Computed values

With HISS, we obtain for Al5W2 [P4/mbm] a calculated band gap of 0.00 eV.
Calculations on MgBeSi2As2P2 [C2] with HSE03 yield a calculated band gap of 1.54 eV.